Calculated properties

Calculations on the reactant complex of the gas-phase abstraction Rh(EtCp)(CO)2 + H → Rh(cyclo[C(CH2CH2)CHCHCHCH])(CO)2 + H2 (doublet) with PBE0-D3(BJ)//ωB97X-D3(BJ) (remark: not checked against measurements) yield an enthalpy at 298 K relative to the separated reactants of -102.3 kJ/mol. Calculations on the reactant complex of the gas-phase protolysis WH(CH3O)Cp2 + CH3OH → W(CH3O)2Cp2 + H2 (singlet) with PW6B95-D3(BJ)//ωB97X-D3(BJ) (remark: not checked against measurements) yield an enthalpy at 298 K relative to the separated reactants of -43.6 kJ/mol.